Computed values

Task: estimate the PBEsol result for TiRuAl2 (F-43m).
Answer: formation energy -0.56 eV per atom

Task: estimate the PBE result for trigonal TiHfCN (P3m1).
Answer: formation energy -1.15 eV per atom

Task: estimate the revPBE result for Cr3Si-type Nb₃Sb.
Answer: formation energy -0.24 eV per atom

Task: estimate the LDA result for TiRuRhAl (P4mm) (remark: doubtful: it includes the strain energy of another functional's geometry).
Answer: formation energy -0.91 eV per atom

Q: What does revPBE+D3(BJ) give for cubic Ca₄SO₃ (Pm-3m)?
A: The formation energy is -2.68 eV per atom.

Task: estimate the PBE result for tetragonal TiTaC₂ (I4₁/amd) (remark: doubtful: it includes the strain energy of another functional's geometry).
Answer: formation energy -0.83 eV per atom

Q: What does LDA give for rhombohedral K₂CaC₂O₆ (R-3m) (remark: doubtful: it includes the strain energy of another functional's geometry)?
A: The formation energy is -2.29 eV per atom.

Task: estimate the LDA result for trigonal AuAg₂In (P3m1).
Answer: formation energy 0.00 eV per atom

Task: estimate the PBEsol result for Sr3La (Pm-3m).
Answer: formation energy 0.19 eV per atom

Task: estimate the PBEsol+SOC result for YZnSn (P63/mmc) (remark: doubtful: it includes the strain energy of another functional's geometry).
Answer: formation energy -0.60 eV per atom

Q: What does optB88-vdW give for cubic ordered La₃Al₀.₅In₀.₅N (Fm-3m)?
A: The formation energy is -0.90 eV per atom.

Task: estimate the RPBE result for trigonal TaMoCO (P3m1) (remark: doubtful: it includes the strain energy of another functional's geometry).
Answer: formation energy -0.69 eV per atom

Q: What does rev-vdW-DF2 give for tetragonal TiGe₃ (I4/mmm)?
A: The formation energy is -0.11 eV per atom.

Task: estimate the SevenNet-0 (machine-learned potential) result for cubic TiNbMoRh (F-43m).
Answer: formation energy -0.44 eV per atom

Task: estimate the PBE result for MgGeN2 (R-3m) (remark: doubtful: it includes the strain energy of another functional's geometry).
Answer: formation energy -0.47 eV per atom

Task: estimate the MACE-MPA-0 (machine-learned potential) result for tetragonal osmium disulfide (P4₂/mnm).
Answer: formation energy -0.13 eV per atom
In the lab, OsS2 (Pa-3) shows a formation enthalpy of -147 kJ/mol.

Task: estimate the r2SCAN result for trigonal TaMoCN (P3m1).
Answer: formation energy -0.50 eV per atom

Task: estimate the PBE result for NaAlGe (P4/nmm).
Answer: formation energy -0.19 eV per atom

Task: estimate the PET-MAD-S 1.6 (machine-learned potential) result for InAg2Sb (P-6m2).
Answer: formation energy 0.04 eV per atom

Q: What does LDA give for Ta2Ag (P-3m1)?
A: The formation energy is 0.36 eV per atom.

Task: estimate the LDA result for Ru3OsSi4 (Im-3m).
Answer: formation energy -0.63 eV per atom

Task: estimate the PBEsol result for tetragonal Cs₂SnBr₅Cl (I4mm).
Answer: formation energy -1.44 eV per atom

Q: What does PBE give for magnesite (MgCO3) (R-3c)?
A: The formation energy is -1.96 eV per atom.
Measurements on it find a formation enthalpy of -1095.8 kJ/mol (magnesite, 298.15 K).

Task: estimate the PBEsol result for hexagonal WSiC₂ (P6₃mc).
Answer: formation energy 0.30 eV per atom